Simulation summary

Crystal	Case	Method	Remark	Shortest S-Ni distance from the solute [angstrom]	Shortest S-Al distance from the solute [angstrom]	Shortest S-N distance from the solute [angstrom]	S solute charge from Bader analysis [e]	Atomic volume of the S solute (Voronoi) [Å^3]
S substituting for Ni at the metastable form of the coincidence interface of NiAl(110) with N-terminated wurtzite AlN(000-1)	optimal segregation site, A = 0.93 nm² per solute, coincidence lattice of 8:11 surface meshes, azimuthal rotation 12.4°, AlN strained by 3.7% and -2.7%	r2SCAN	an idealized interface, with no sites tried inside the AlN; the clean interface may be only metastable; a lower, rearranged form isn't counted	2.20	2.38	2.84	-1.12	15.3